Computed values

Compound; Theory; Remark; Electronic contribution to the reaction energy [eV]; Reaction free energy ΔG(T = 200 °C, p_i = 1 bar for each gas) [eV]; Reaction free energy ΔG(T = 300 °C, p_i = 1 bar for each gas) [eV]; Reaction free energy ΔG(T = 400 °C, p_i = 1 bar for each gas) [eV]
reaction IrCp(CO)2(g) + 5 (CH3)2NNH2(g) → Ir(s) + 5 CH3NCH2(g) + 5 HCN(g) + 2 CO(g) + 15/2 H2(g); RPBE//rev-vdW-DF2; this method missed its lab check, putting depositions too far uphill; 7.77; -3.98; -5.94; -7.93